amorphous SiO2 with 4.1 OH per nm², band of the Hf-N stretch of N bonded to two C and Hf (mixed with the N-C stretch of CH3 bonded to N; the lower in wavenumber of 2 such; one mode per cell) at the reacting site before the step O-H* + (O)2Hf(NEtMe)2* → (O)3Hf(NEtMe)* + HNEtMe (earlier: Hf(NEtMe)4 binds at O-H and loses NEtMe as HNEtMe, then the grafted group loses NEtMe as HNEtMe to another O-H), 1.5 nm² cell | PBEsol (remark: such values missed their lab check in r2SCAN+rVV10; one small patch, and a learned potential made the glass) | harmonic wavenumber: 528 cm-1